Calculated properties

We ran DFT-r2SCAN on rhombohedral thallium antimony telluride [R3̄m, no. 166] and found that its B0 is 33 GPa.
When tetragonal SrTiN₂ [P4/nmm, no. 129] is calculated with the study of doping limits (r2SCAN, against HSE06's band edges), the p-type Fermi-level pinning energy above the valence-band maximum is 0.55 eV and the n-type doping limit (E_CBM − EF) is -1.19 eV.
When orthorhombic Tb₃Ni₄As₄ [Immm, no. 71] is calculated with DFT-r2SCAN (remark: −0.15 eV on another face), the CH₃ adsorption energy using the regularized-restored SCAN (r²SCAN) functional is 0.26 eV.
We ran DFT-r2SCAN on the (010) surface of BiAsS3 [Pna21] and found that its surface formation energy is 0.27 J/m2.
We ran r2SCAN+rVV10 on triclinic RuSb₁₆Si₁₆Te₄₇ [P1, no. 1] and found that its B0 is 27 GPa.
When orthorhombic Ta₄Ga₂N [Pbam, no. 55] is calculated with DFT-r2SCAN, the B0 is 212 GPa.
We ran r2SCAN+U on monoclinic SrMo(PO₄)₂ [C2/m, no. 12] and found that its maximum local magnetic moment is 1.11 Bohr magnetons, its magnetization is 0.00 T and its energy of the lowest non-ferromagnetic order relative to the ferromagnetic state is -5 meV per magnetic atom.
We ran DFT-r2SCAN on the (210) surface of B20 PtAl [P213] and found that its surface formation energy is 1.88 J/m2.
We ran r2SCAN+rVV10 on the (001) surface of CaNb2O4 [Pbcm] and found that its VBM depth below vacuum (semi-local functional) is 3.62 eV and its semilocal electron affinity χ = E_vac − EC is 2.11 eV.
When monoclinic Al₃BN₄ [Cm, no. 8] is calculated with DFT-HSE06, the computed smallest direct gap is 5.29 eV.
We ran DFT-r2SCAN on monoclinic TiTa₈W₂ [C2/m, no. 12] and found that its Wulff shape elongation is 1.06, its degree of flatness of the equilibrium particle shape is 1.014, its average surface energy of the equilibrium crystal shape is 2.74 J/m2, its formation energy of a 5-nanometer particle is 0.352 eV/atom and its ECS sphericity is 0.95.
We ran r2SCAN+rVV10 on monoclinic Sc₅AsTe₅ [C2/m, no. 12] and found that its average volume per atom is 26.0 Å³/atom.